DFT results

r2SCAN meta-GGA gives LiNbO3-type ZnTiO3 (R3c) (-4.5% uniaxial strain along [0001], other dimensions held) an energy relative to the unstrained cell of 18.81 meV/atom and a uniaxial stress, positive in tension of -13.52 GPa.

PET-OMat-S (machine-learned potential) predicts that Zn6S3Te2Se (C2) has a shear modulus (Hill average) of 27.07 GPa, a Young's modulus (Hill average) of 69.77 GPa, a highest zone-centre vibration of the computed cell of 272.8 cm⁻¹, an energy of mixing from Zn2STe and Zn2SSe in the P-4m2 structure of 4.062 meV/atom, a Poisson's ratio (Hill average) of 0.289 and a longitudinal speed of sound in a polycrystal of 4.358 km/s.

GGA-PBEsol predicts that Ni2La2ON3 (Fmmm) (remark: doubtful: the cell and its end members may not have kept one structure) has an energy of mixing from LaNiO2 and LaNiN2 in the P4/mmm structure of -29.55 meV/atom.

r2SCAN meta-GGA gives Ca5Bi2O2 (P4/mmm) a volume of 24.1 Å³/atom.

HSE06 hybrid DFT gives K3LuBrCl5 (P1) a lowest optical phonon at the zone centre (negative if imaginary) of 37.83 cm⁻¹.

GGA-PBEsol predicts that Ru9MoNb2 (P-3m1) has a bulk modulus of 305 GPa.

GGA-PBEsol gives InYS3 (Pnma) a shear modulus (Hill average) of 15.69 GPa, a Young's modulus (Hill average) of 43.83 GPa, a Poisson's ratio (Hill average) of 0.397, a longitudinal speed of sound in a polycrystal of 4.437 km/s and a transverse speed of sound in a polycrystal of 1.837 km/s.

PET-OMAD-S (machine-learned potential) gives TiHfN2S (I4mm) a bulk modulus of 131 GPa.

HSE06 hybrid DFT gives Zn2Rb2H4ClF (I4/mmm) (remark: doubtful: it includes the strain energy of another functional's geometry) a formation energy of -0.61 eV/atom.

PET-OMat-S (machine-learned potential) gives In2NP (R3m) (remark: without LO-TO splitting) a highest zone-center phonon frequency of 499 cm-1.

HSE06 hybrid DFT gives ordered Cd0.75Zn0.25O (P-43m) ((110) biaxial strain, ε = -0.5%) a volume of 15.0 Å³/atom.

Experiment gives TiBaO3 (P4mm) a density of 5.9 g/cm³ (single crystal, given as specific gravity). GGA-PBEsol gives TiBaO3 (C2221) a lattice constant a of 5.711 Å, a lattice constant b of 9.845 Å, a lattice constant c of 13.90 Å, a density of 5.947 g/cm³ and a mean distance to the nearest neighbour of 2.079 Å.

MACE-MPA-0 (machine-learned potential) gives BiCaAsO6 (P312) (remark: without LO-TO splitting) a highest zone-center phonon frequency of 611 cm-1.

r2SCAN+rVV10 predicts that TaSn2Se4Te2 (P3m1) has a density of states within about 0.2 eV of the Fermi level of 0.368 states/eV per atom.

SevenNet-0 (machine-learned potential) gives AlGa3P2Sb2 (P3m1) a formation energy of -0.28 eV/atom.

GGA-PBEsol gives AlGa5P4As2 (P3m1) (uniaxial [11-20] strain of +2%, laterally clamped) an energy relative to the unstrained cell of 3.549 meV/atom and a uniaxial stress, positive in tension of 2.628 GPa.

MS0 predicts that MnLaAsO6 (P312) has a volume of 12.3 Å³/atom.

HSE06 hybrid DFT gives cubic double perovskite BiInCs2Cl6 a lowest optical phonon at the zone centre (negative if imaginary) of -40.57 cm⁻¹.

HSE12s predicts that AuSb (P21/m) has a density of states within about 0.2 eV of the Fermi level of 0.368 states/eV per atom and a mean Fermi velocity of 11.74 10⁵ m/s.

GGA-PBEsol predicts that K2SrSnTe4 (I-42m) (-1.5% uniaxial strain along [100]) (remark: doubtful) has a mean electronic relative permittivity of 7.504 and a long-wavelength refractive index (mean over directions) of 2.739.

SevenNet-0 (machine-learned potential) predicts that H4NF (P-43m) (+1.5% shear deformation between [110] and [001]) has a lowest optical phonon at the zone centre (negative if imaginary) of 186.2 cm⁻¹.

GGA-PBEsol predicts that CuTi2B2 (P4/mbm) has a formation energy of -0.63 eV/atom.

PET-OMAD-S (machine-learned potential) predicts that MoZn2Al (P4/mmm) (+3% shear strain between [100] and [001]) (remark: without LO-TO splitting) has a highest zone-center phonon frequency of 339 cm-1.

PET-OMat-S (machine-learned potential) predicts that CdPt5P (P4/mmm) has a volume of 16.1 Å³/atom.